Computed values

ωB97X-D3(BJ) predicts that gaseous FeCpCl(CO)2⁺ (doublet, cation of: dicarbonylchloro(cyclopentadienyl)iron) has an energy of zero-point vibrations of 2.857 eV.

ωB97X-D3(BJ) predicts that gaseous Ru(C4H6)(CO) (name: (butadiene)(carbonyl)ruthenium) has an energy of zero-point vibrations of 2.642 eV.

ωB97X-D3(BJ) gives gaseous AlMe2(OH2)⁺ (singlet, cation of: aquadimethylaluminium) an energy of zero-point vibrations of 2.652 eV.

ωB97X-D3(BJ) gives gaseous tBuNH2⁺ (doublet, cation of: tert-butylamine) an energy of zero-point vibrations of 4.014 eV.

ωB97X-D3(BJ) gives gaseous AlMe2(iBu)⁻ (doublet, anion of: isobutyldimethylaluminium) (remark: the ion is at best metastable) an energy of zero-point vibrations of 5.203 eV.

ωB97X-D3(BJ) predicts that gaseous TeCl3 (name: tellurium trichloride) has an energy of zero-point vibrations of 0.087 eV.

ωB97X-D3(BJ) gives gaseous GeHF2Cl⁻ (doublet, anion of: chlorodifluorogermane) an energy of zero-point vibrations of 0.329 eV, a smallest harmonic wavenumber of 112 cm^-1 and a highest vibrational frequency in the harmonic approximation of 1999 cm^-1.

ωB97X-D3(BJ) gives gaseous TaEtCl3⁺ (singlet, rearranged, cation of: trichloro(ethyl)tantalum) an energy of zero-point vibrations of 1.866 eV.